First-principles data

Crystal & System & Method & Remark & Quadrupole coupling C_Q of ¹¹⁵In [MHz] \\
\hline
low-density a-InGaZnO$_{4}$ model with ρ = 5.24 g·cm⁻³ & In atom (bonded to 5 O; 2.31 Å from the defect) at an O vacancy holding one H (charge -1; as H on metal; the missing O was bonded to 1 In, 1 Ga and 1 Zn; nearest metals Ga at 1.8 Å, Zn at 2.1 Å, In at 2.3 Å, Zn at 2.9 Å and Zn at 3.2 Å) & HSE06 on r2SCAN geometries & such values missed their lab check, which had only other elements; a learned potential made the glass; it may ionize in a larger cell; metals trap two of the electrons, and in HSE06 such forms are almost never as stable as charge +1 & 109 \\